Crystal & System & Theory & Remark & ΔBE(Zr 3d5/2) vs. the substrate peak [eV] & Zr 3d5/2 initial-state shift vs. the substrate line [eV] & Final-state contribution to the Zr 3d5/2 core-level shift relative to the substrate peak [eV] \\
\hline
clean ($\bar{1}$11)-oriented monoclinic ZrO$_2$ surface & surface Zr atom (bonded to 6 O, and to N of the adsorbate; 1.3 Å below the adsorbate-free surface's top heavy atom; one of 2 alike) beside reacted SiMe3(NHSiMe3) (split into C3H9Si (on O) and C3H10NSi (on Zr)), at a coverage of 0.75/nm² & r2SCAN ΔSCF on r2SCAN+rVV10 geometries & its lab check passed, but had no case like this; other products may be lower; less sure for a transition metal in a compound & -0.05 & -0.01 & -0.04 \\